Calculated properties

When O vacancy in amorphous In–Ga–Zn–O with a cation ratio In:Ga:Zn of 10:1:1 (S3 (177-atom structural model)) is calculated with HSE06 (remark: a learned potential made the glass; not checked against measurements; the RPA puts such levels lower in energy; corrected for the glass's own relaxation), the (+2/0) charge transition level below the conduction band minimum, between the most stable site of each charge state is -0.76 eV.